HSE06 run on BaSr5O6 [C2/m] finished: computed band-gap energy = 4.4 eV